DFT results

P4S5I2 [P1]
functional: DFT (r2SCAN)
enthalpy of formation: -0.1 eV atom⁻¹

Mn2NbSbO8 [Imm2]
functional: DFT (PBE)
maximum on-site magnetic moment: 3.17 μ_B
saturation magnetization: 0.00 T
ferromagnetic stabilization energy relative to the lowest competing magnetic order: -5 meV per magnetic atom

K2Bi3Te6 [C2/m]
functional: DFT (r2SCAN)
magnetization M: 0.0 μB per atom

TbCuGa [Pnma]
functional: DFT (PBE)
volume: 19 Å³ per atom

YRh3Si2 [P6/mmm]
functional: DFT (r2SCAN)
magnetization M: 0.0 μB per atom

KNi2F7 [Imma]
functional: r²SCAN+U
calculated band-gap energy: 0.3 eV

K2MnPdF6 [P4/mmm]
functional: r²SCAN+U
enthalpy of formation: -2.6 eV atom⁻¹

TiTc [Pm-3m]
functional: the RPA on formation and cohesion (on PBEsol's orbitals)
E_coh (RPA): 6.07 eV atom⁻¹

Ag3SbS4 [P-43m]
functional: DFT (r2SCAN)
enthalpy of formation: -0.2 eV atom⁻¹

NaBiO2 [C2/c]
functional: an optimally tuned hybrid with spin-orbit coupling
calculated band-gap energy: 2.5 eV

bismuth niobate [Cc]
functional: DFT (PBE)
enthalpy of formation: -2.1 eV atom⁻¹

SrFe2Se4 [I422]
functional: r²SCAN+rVV10
volume: 25 Å³ per atom